Calculated properties

* CuAl2 [I4/mcm], interstitial I, most stable site, I next to 8 Al and 4 Cu, host Al displaced off the lattice sites: r²SCAN lowest of the three local vibrational mode energies of I (host atoms fixed) 17 meV, intermediate ħω of the three localized I modes in a rigid host lattice 19 meV, vibrational quantum hν of I in a rigid host (stiffest of three modes) 19 meV
* CH3N(C)CH2CH2N(CH3)CH3 adsorbed on the Al/Ni-terminated NiAl(110) surface: rev-vdW-DF2 (remark: this method missed its lab check) reaction energy to form it from the gases CH4, NH3 and H2 5.75 eV
* a free-standing (-101) film of 10 cation layers cut from monoclinic (P21/c) HfO2, bare: r2SCAN+rVV10 (remark: not checked against measurements) ⟨dM–O⟩ for surface μ_2-O 2.01 Å, mean net Bader charge of surface O coordinated to 2 metal atoms -1.27 e, ⟨dM–O⟩ for surface μ_3-O 2.11 Å, mean net Bader charge of surface O coordinated to 3 metal atoms -1.30 e
* a-GaZnO (Ga:Zn = 1:2), Zn atom (bonded to 4 O; 2.49 Å from the defect) at interstitial H (charge +1; as a hydroxyl; nearest metals Zn at 2.5 Å, Zn at 2.5 Å, Zn at 2.7 Å, Zn at 2.9 Å and Zn at 3.2 Å): HSE06 on r2SCAN geometries (remark: such values missed their lab check; a learned potential made the glass; includes a lasting rearrangement of the glass) C_Q(⁶⁷Zn) -32.2 MHz
* H-terminated Si(100)-(2×1) (one H per dimer atom), etch step (*Si)2(*SiH)CF + HF(g) → (*Si)2CHF + *SiHF (HF breaking the C-Si dimer bond; C in place of the reacting Si atom), 1.18 nm² slab model: transition-state theory on r2SCAN+rVV10 (remark: this method missed its lab check on barriers) log₁₀ of the barrier-crossing rate (s⁻¹ per free site) from the gas phase at 25 °C and 1 Torr -18.8, log₁₀ of the barrier-crossing rate (s⁻¹ per free site) from the gas phase at 250 °C and 1 Torr -9.2, log₁₀ of the barrier-crossing rate (s⁻¹ per free site) from the gas phase at 600 °C and 1 Torr -4.1, log10 of the forward rate constant (s⁻¹) at 25 °C, starting from the adsorbed reactant -14.1, log10 of the forward rate constant (s⁻¹) at 250 °C, starting from the adsorbed reactant -2.6, log10 of the forward rate constant (s⁻¹) at 600 °C, starting from the adsorbed reactant 3.5
* second intermediate in the aqueous cleavage of the Si-O bond of Si(OH)3-OAl(OH)2(H2O) (a cluster model of a silicate of Al) by HF with H3O⁺, 3 further explicit waters, etchant at 1 mol/L, its parts already together, associative path; at this point: adduct: B3LYP-D4/C-PCM Si(central)–O(leaving) bond length 1.889 Å, new Si–F bond length 1.698 Å, angle between the newly formed bond and the leaving-group bond 176 degrees
* gas-phase dissociation Zr(tBu)Cl3 → ZrCl3 + tBu: B2GP-PLYP-D3(BJ)//ωB97X-D3(BJ) (remark: not checked against measurements) bond dissociation energy (BDE) at 0 K 2.75 eV
* a-InZnO (In:Zn = 2:1), In atom (neighbours O at 2.05, 2.13, 2.18, 2.19 and 2.19 Å; nearest metal In at 3.03 Å; 2.13 Å from the defect) at an O vacancy (charge +1; the missing O was bonded to 3 In; nearest metals In at 2.0 Å, In at 2.1 Å, In at 2.9 Å, In at 3.2 Å and In at 3.7 Å): LAK on r2SCAN geometries (remark: not checked against measurements; a learned potential made the glass; it may ionize in a larger cell; the isotropic part lacks core polarization; this form is never the stable one in HSE06) ¹¹⁵In hyperfine tensor average (Axx + Ayy + Azz)/3 312 MHz, weakest principal hyperfine coupling to the indium-115 nucleus 305 MHz, ¹¹⁵In A-tensor principal value (middle by absolute value) 306 MHz, principal hyperfine parameter Aii of ¹¹⁵In (largest in magnitude) 325 MHz
* In in place of one Ru atom 0.8 Å below the stepped Ru(10-15) surface: RPBE on rescaled rev-vdW-DF2 geometries (remark: the same calculation in rev-vdW-DF2 missed its lab check on pure metals) substitution energy of In for Ru (In referenced to gas-phase InH3 minus 3/2 H2, Ru to solid Ru) -2.69 eV, segregation energy E_seg with respect to the same type of site at a depth of 3.9 Å (negative if this site is favoured) -1.96 eV
* NH2/W(110), lateral cell area: 1.14 nm²: r2SCAN+rVV10//rev-vdW-DF2 mean energy of formation per adsorbate from NH3(g) and H2(g) at 10.5 per nm² -1.08 eV, mean energy of formation per adsorbate from NH3(g) and H2(g) at 12.3 per nm² -0.91 eV, mean energy of formation per adsorbate from NH3(g) and H2(g) at 14.1 per nm² -0.75 eV
* SF6* on hexagonal La2O3(0001) hydroxylated to 10.0 OH per nm², associative (non-dissociative) adsorption at 0.83 nm⁻²: rev-vdW-DF2//r2SCAN+rVV10 (remark: not checked against measurements; one of several forms of this termination; the surface is metastable, as it has a lower form; at best metastable, as a reacted form is lower in r2SCAN+rVV10) adsorption energy E_ads (negative = exothermic) -0.23 eV
* gaseous Ir(OMe), name: methoxoiridium: ωB97X-D3(BJ) ZPE 1.121 eV, lowest harmonic frequency 54 cm-1, highest normal-mode frequency (harmonic) 3118 cm-1